Computed values

compound	symmetry	case	method	result
Mo8NbW	No. 2	lattice fixed to that of Mo8CrW	PET-OMat-S (machine-learned potential)	lowest zone-center optical phonon frequency (negative if imaginary) 147.0 cm-1
K4CaSnSe2Te2	No. 6	-	PBEsol	lowest zone-center optical phonon frequency (negative if imaginary) 19.00 cm-1; average ε∞ 4.839; long-wavelength index of refraction (isotropic average) 2.200
ZrAgAl2	No. 123	-	PBEsol	lowest zone-center optical phonon frequency (negative if imaginary) 109.2 cm-1; ρab (phonon-limited, 300 K) 15.40 uOhm cm; phonon-limited resistivity along the c axis at 300 K 9.885 uOhm cm; electron-phonon coupling parameter 0.225; electronic mean free path ℓ at 300 K 12.89 nm
Fe2RuAl3	No. 123	-	PBEsol	lowest zone-center optical phonon frequency (negative if imaginary) 148.8 cm-1
Zr2RuIn	No. 123	at p = 16 GPa	PET-OMAD-S (machine-learned potential)	lowest zone-center optical phonon frequency (negative if imaginary) 117.1 cm-1
MgCd2ZnSO3	No. 6	uniaxial [010] strain of +1.6%, laterally clamped	HSE06	lowest zone-center optical phonon frequency (negative if imaginary) 68.21 cm-1
Cs3Au3P2	No. 166	-	PET-OMat-S (machine-learned potential)	lowest zone-center optical phonon frequency (negative if imaginary) 28.91 cm-1
VIrRh	No. 194	-	r²SCAN	lowest zone-center optical phonon frequency (negative if imaginary) 112.8 cm-1
VGeAs	I4mm	on the lattice of NbGeAs	PBEsol	lowest zone-center optical phonon frequency (negative if imaginary) 124.3 cm-1
Na2SnZrS4	No. 10	-	r²SCAN	lowest zone-center optical phonon frequency (negative if imaginary) 67.85 cm-1
PtSiGe	No. 31	-	HSE12	lowest zone-center optical phonon frequency (negative if imaginary) 80.51 cm-1
ordered ScTe0.5Se1.5	No. 1	-	r²SCAN	lowest zone-center optical phonon frequency (negative if imaginary) 53.23 cm-1